Compound, Symmetry, Theory, Result
Fe₄CoNi₅, #123, PBEsol, electronic density of states near the Fermi level (within about 0.2 eV) 0.716 states/eV per atom; spin polarization near E_F -37.59 %; max. atomic spin moment m_s 2.481 Bohr magnetons
cubic Laves phase ScIr₂, -, r2SCAN, bulk elastic modulus 236 GPa